According to MS2, La2ScAlO6 [P-6m2] has a computed smallest direct gap of 1.766 eV.